Computed values

| compound | space group | system | functional | ⟨d(S–Si)⟩ (defect S, 3 neighbors, 64-site cell, 1 k-point) [Å] |
|---|---|---|---|---|
| diamond cubic elemental silicon | #227 | sulfur substitutional neighboring an antimony substitutional (S_Si–Sb_Si), charge +1, C3v symmetry | RPBE at r²SCAN's lattice | 2.302 |